Computed values

r2SCAN+rVV10 run on mitrofanovite Pt3Te4 (space group R-3m, rhombohedral) finished: energy of formation = -0.41 eV per atom
r2SCAN with HSE06 band edges run on BaBiSbO6 (space group P-31c, trigonal), point defect Co_Bi (remark: further charges may be stable) finished: emission width at 300 K (electron capture at charge +1) = 0.50 eV
r2SCAN with HSE06 band edges run on zinc-blende BP (space group F-43m), P on B's site (remark: further charges may be stable) finished: emission width at 300 K (hole capture at charge +1) = 0.27 eV
r2SCAN with HSE06 band edges run on AgCu2PS4 (space group I-42m, tetragonal), point defect As_S, growth conditions giving the lowest defect formation energy finished: formation energy with Fermi level at valence band top (charge +1) = 0.97 eV, formation energy with Fermi level at valence band top (charge 0) = 0.96 eV, formation energy with Fermi level at valence band top (charge -1) = 2.27 eV
DD-RSH-CAM run on BaCa2ZnS4 (space group Cmcm, orthorhombic), point defect v_S, Wyckoff position 4a (0, 0, 0) (remark: further charges may be stable; The perfect crystal gains by a distortion that a defect or a carrier set off in another calculation, so it is probably unstable at 0 K, and these numbers are for the undistorted form) finished: transition level above valence band (+2/+1) = 2.62 eV, transition level below conduction band (+2/+1) = 1.11 eV
r2SCAN+rVV10 run on Ag2HgSnTe2Se2 (0 0 1) surface (space group C2, monoclinic), terminated by a half-occupied layer of Hg over Te finished: mean surface energy = 0.35 J/m², mean tensile surface stress averaged over directions = 0.3 N/m
r2SCAN run on CeRu2B2 (0 1 0) surface (space group Fddd, orthorhombic), terminated by B over CeRu2 finished: moment within spheres of topmost atoms (Ce) = 0.96 μB
r2SCAN+rVV10 run on SbTe (space group Imm2) finished: shortest contact between layers = 3.96 Å
r2SCAN run on beta-AgCuPO4 (0 0 1) surface, terminated by Ag over O finished: tensile surface stress averaged over directions = 0.7 N/m
r2SCAN run on AgGa(S1−xSex)2 (x = 0.375) (space group I-42d, tetragonal), random substitutional alloy finished: volume = 22.7 Å³ per atom
r2SCAN with HSE06 band edges run on ordered Hf0.875Zr0.125O2 (space group P1, triclinic), point defect Al_Zr, growth conditions giving the lowest defect formation energy (remark: further charges may be stable) finished: formation energy with Fermi level in mid gap = 0.71 eV
HSE06 run on LaInxSc1−xO3 (x = 0.875) (space group Pnma, orthorhombic), random substitutional alloy finished: calculated band gap = 4.65 eV